Computed values

The reaction RuCpEt(CO)2 → Ru(C5H5)Et(CO)* + CO (RuCpEt(CO)2 = dicarbonyl(cyclopentadienyl)(ethyl)ruthenium) on amorphous Al2O3 surface with an OH density of 7.2 nm⁻² (1.11 nm² cell) was studied in r²SCAN+rVV10 (remark: one patch of a glass that a learned potential made; the slab has a lower form), where its dTS(Ru–O) of the bond formed in the reaction equals 2.71 angstrom, its Ru–C separation at the saddle point for the bond that breaks equals 2.62 angstrom and its lower bound on the saddle-point imaginary frequency equals 131 cm⁻¹.
The reaction Ru(tmm)(CO)3 → Ru(tmm)(CO)2* + CO (Ru(tmm)(CO)3 = tricarbonyl(trimethylenemethane)ruthenium) on amorphous WO3 slab with a surface OH density of 4.1 per nm², modeling the native oxide on tungsten (1.46 nm² cell) was studied in r²SCAN+rVV10 (remark: one patch of a glass that a learned potential made), where its dTS(Ru–O) of the bond formed in the reaction equals 2.57 angstrom, its Ru–C separation at the saddle point for the bond that breaks equals 2.74 angstrom and its lower bound on the saddle-point imaginary frequency equals 108 cm⁻¹.
The reaction Ru(dmbd)(CO)3 → Ru(dmbd)(CO)2* + CO (Ru(dmbd)(CO)3 = tricarbonyl(2,3-dimethylbutadiene)ruthenium) on amorphous Ta2O5 surface with an OH density of 4.7 nm⁻² (1.27 nm² cell) was studied in r²SCAN+rVV10 (remark: one patch of a glass that a learned potential made; other bonds change too; the slab has a lower form), where its dTS(Ru–O) of the bond formed in the reaction equals 2.70 angstrom, its Ru–C separation at the saddle point for the bond that breaks equals 2.89 angstrom and its lower bound on the saddle-point imaginary frequency equals 92 cm⁻¹.
Within r²SCAN+rVV10, the reaction RuO4 → RuO3* + O* (dissociative adsorption) on clean (111) surface of Cu (0.88 nm² cell) (remark: a structure isn't fully relaxed; the saddle covers only a later part of the step) is found to have a R(Ru-O) in the transition-state geometry, bond broken of 2.49 angstrom and a lower bound on the imaginary mode frequency at the first-order saddle point of 101 cm⁻¹.
Within r²SCAN+rVV10, the reaction RuCpEt(CO)2 → Ru(C5H5)Et(CO)* + CO (RuCpEt(CO)2 = dicarbonyl(cyclopentadienyl)(ethyl)ruthenium) on Cu2O(100) with 5.6 bridging OH/nm² (model of native copper oxide) (1.43 nm² cell) is found to have a dTS(Ru–O) of the bond formed in the reaction of 2.64 angstrom, a Ru–C separation at the saddle point for the bond that breaks of 2.48 angstrom and a lower bound on the saddle-point imaginary frequency of 132 cm⁻¹.
The reaction Ru(acac)2(CO)2 → Ru(acac)2(CO)* + CO (Ru(acac)2(CO)2 = bis(acetylacetonato)dicarbonylruthenium) on methylated amorphous SiO2 (a model of SiOCH), with 2.8 Si-CH3 and 1.4 OH per nm² (1.45 nm² cell) was studied in r²SCAN+rVV10 (remark: one patch of a glass that a learned potential made; the slab may have a lower form), where its dTS(Ru–O) of the bond formed in the reaction equals 2.91 angstrom, its Ru–C separation at the saddle point for the bond that breaks equals 2.84 angstrom and its lower bound on the saddle-point imaginary frequency equals 102 cm⁻¹.
The reaction RuCp2 → Ru(C5H5)* + C5H5* (RuCp2 = bis(cyclopentadienyl)ruthenium) on amorphous HfO2 surface with an OH density of 6.7 nm⁻² (1.19 nm² cell) was studied in r²SCAN+rVV10 (remark: crowded by its periodic images; one patch of a glass that a learned potential made; the saddle covers only part of the step; the saddle may be that of another motion), where its dTS(Ru–O) of the bond formed in the reaction equals 2.11 angstrom, its dTS(C–Hf) of the bond formed in the reaction equals 2.66 angstrom, its smallest of the 5 scissile ruthenium–carbon bond distances at the transition state equals 2.96 angstrom, its longest ruthenium–carbon distance in the transition state among the 5 such bonds broken in the reaction equals 4.95 angstrom and its lower bound on the saddle-point imaginary frequency equals 46 cm⁻¹.
The reaction RuCpEt(CO)2 → Ru(C5H5)(CO)2* + Et* (RuCpEt(CO)2 = dicarbonyl(cyclopentadienyl)(ethyl)ruthenium) on hydroxylated m-ZrO2(-111) surface (4.5 bridging OH/nm²) (1.33 nm² cell) was studied in r²SCAN+rVV10 (remark: the saddle covers only part of the step), where its dTS(Ru–O) of the bond formed in the reaction equals 2.43 angstrom, its dTS(C–Zr) of the bond formed in the reaction equals 2.62 angstrom, its Ru–C separation at the saddle point for the bond that breaks equals 4.03 angstrom and its lower bound on the saddle-point imaginary frequency equals 124 cm⁻¹.
The reaction RuO4 → RuO3* + O* on model Ru native oxide: disordered RuO2 overlayer on Ru(0001), 3.8 OH per nm² (1.57 nm² cell) was studied in r²SCAN+rVV10 (remark: one patch of a glass that a learned potential made), where its Ru–O separation at the saddle point for the bond that breaks equals 2.57 angstrom and its lower bound on the saddle-point imaginary frequency equals 126 cm⁻¹.